First-principles data

A Ce_Ga center in beta-Ga2O3 (octahedral Ga site, +1 charge state, phonon-carrier scattering neglected, defect concentration 1×10²⁰ cm⁻³, 300 K, RTA) was studied in HSE06 (partly with r²SCAN force constants) + T-matrix and Boltzmann transport (remark: the same calculation in r2SCAN missed its lab check on dopants that give free carriers; the defect's scattering is probably a little low), where its phonon frequency at 50% cumulative lattice thermal conductivity equals 2.2 THz and its phonon mean free path at 50% cumulative thermal conductivity equals 44 nm.
Within HSE06 (partly with r²SCAN force constants) + T-matrix and Boltzmann transport, Ir on Al's site in wurtzite AlN [P63mc] (charge -1, 3 unpaired electrons, no free-carrier scattering, 1e20 defects/cm³, 300 K, relaxation-time approximation) (remark: the same calculation in r2SCAN missed its lab check on dopants that give free carriers; the defect's scattering is probably a little low; leaves out scattering by the defect's spin or reorientation) is found to have a phonon frequency at 50% cumulative lattice thermal conductivity of 6.4 THz and a phonon mean free path at 50% cumulative thermal conductivity of 68 nm.
Within PBEsol (partly with r²SCAN force constants) + T-matrix and Boltzmann transport, a Si_Al center in B3 AlSb (BTE-RTA, T = 300 K, n_def = 1 × 10^20 cm^-3, charge q = -1, Si relaxed into a vacancy–Si_i-like complex, phonon–electron scattering omitted) (remark: the same calculation in r2SCAN missed its lab check on dopants that give free carriers; the defect's scattering is probably a little low; from a small supercell, whose images affect the defect strongly) is found to have a phonon frequency at 50% cumulative lattice thermal conductivity of 0.80 THz and a phonon mean free path at 50% cumulative thermal conductivity of 620 nm.
P on N's site in beta-Si3N4 [P63/m] (6h N site, charge -2, P relaxed off the site, no free-carrier scattering, 1e20 defects/cm³, 300 K, relaxation-time approximation) was studied in HSE06 (partly with r²SCAN force constants) + T-matrix and Boltzmann transport (remark: the same calculation in r2SCAN missed its lab check on dopants that give free carriers; the defect's scattering is probably a little low; this method makes the pure crystal's conductivity far too high), where its phonon frequency at 50% cumulative lattice thermal conductivity equals 2.7 THz and its phonon mean free path at 50% cumulative thermal conductivity equals 510 nm.
A Ce_Zn center in wurtzite ZnO [P63mc, hexagonal] (q = +2, defect density 1×10²⁰ cm⁻³, RTA at 300 K, without phonon-carrier scattering) was studied in HSE06 (partly with r²SCAN force constants) + T-matrix and Boltzmann transport (remark: the same calculation in r2SCAN missed its lab check on dopants that give free carriers; the defect's scattering is probably a little low), where its phonon frequency at 50% cumulative lattice thermal conductivity equals 2.4 THz and its phonon mean free path at 50% cumulative thermal conductivity equals 40 nm.
A Ta_Ga center in zinc-blende GaAs [F-43m, cubic] (q = +2, defect density 1×10²⁰ cm⁻³, RTA at 300 K, without phonon-carrier scattering) was studied in r²SCAN + T-matrix and Boltzmann transport (remark: this method missed its lab check on dopants that give free carriers; the defect's scattering is probably a little low), where its phonon frequency at 50% cumulative lattice thermal conductivity equals 1.3 THz and its phonon mean free path at 50% cumulative thermal conductivity equals 180 nm.
La on Al's site in zinc-blende AlP [F-43m] (neutral, 1e20 defects/cm³, 300 K, relaxation-time approximation) was studied in HSE06 (partly with r²SCAN force constants) + T-matrix and Boltzmann transport (remark: the same calculation in r2SCAN missed its lab check; from a small supercell, whose images affect the defect strongly), where its phonon frequency at 50% cumulative lattice thermal conductivity equals 4.2 THz and its phonon mean free path at 50% cumulative thermal conductivity equals 69 nm.
Within r²SCAN + T-matrix and Boltzmann transport, a Cr_Ga center in wurtzite GaN (charge state 0, 3 unpaired spins, defect concentration 1e20 cm⁻³, at 300 K in the relaxation time approximation) (remark: this method missed its lab check; leaves out scattering by the defect's spin or reorientation) is found to have a phonon frequency at 50% cumulative lattice thermal conductivity of 3.7 THz and a phonon mean free path at 50% cumulative thermal conductivity of 160 nm.